Task: estimate the r2SCAN result for Ti3ZrMg4O12 in P-1 (remark: doubtful: the cell and its end members may not have kept one structure).
Answer: alloy formation enthalpy from the Pnma parent compounds MgTiO3 and MgZrO3 10.44 meV per atom

Q: What does optPBE-vdW give for TiZrMg2O6 in P21/c (remark: doubtful: it includes the strain energy of another functional's geometry)?
A: The alloy formation enthalpy from the Pnma parent compounds MgTiO3 and MgZrO3 is 12.86 meV per atom.